We ran r2SCAN+rVV10 on Ag/Au(111) (single adatom, 3% biaxial tensile strain) and found that its closest Au separation at the energetically most favourable adsorption site is 2.69 Å, its adatom height at the lowest-energy site, relative to the outermost atom of the clean surface is 1.91 Å, its Bader charge at the preferred adsorption site is 0.23 e, its adatom local spin magnetic moment, magnitude, by Hirshfeld analysis at the energetically most favourable site is 0.00 μ_B and its E_hcp − E_fcc is 0.039 eV.